Computed values

- hexagonal GaN, lithium-silicon pair (Li_Ga–Si_Ga), charge +1, spin 1, about C1 symmetry, nucleus: Ga with 4 N at 1.93 to 1.95 Å, 1.95 Å from the atom with the most spin: DD-PBE0 on HSE06 geometries quadrupole coupling eQVzz/h of ⁶⁹Ga 12.9 MHz, net spin on the atom (in its Voronoi cell) -0.004 electrons